DFT results

At the DFT (LDA) level, InNi2Ti2 (#127) shows an average volume per atom of 14.0 Å^3/atom.
According to DFT (LDA), WMo3Te8 (#44) (-0.8% uniaxial strain along [100]) has a theoretical Eg^dir of 0.941 eV.